First-principles data

Crystal & Space group & System & Method & Surface energy [J/m2] \\
\hline
O9 S2 Sb2 & C2 & (100) surface & DFT-PBEsol & 0.22 \\